Computed values

orthorhombic Ca₃AgAu₂ (space group Cmmm) by r²SCAN → ρλ figure of merit along the worst transport axis 10.1 ×10⁻¹⁶ Ω m²
CuPd2Te2 (space group Ibam) by r²SCAN → ρλ figure of merit along the worst transport axis 20.4 ×10⁻¹⁶ Ω m²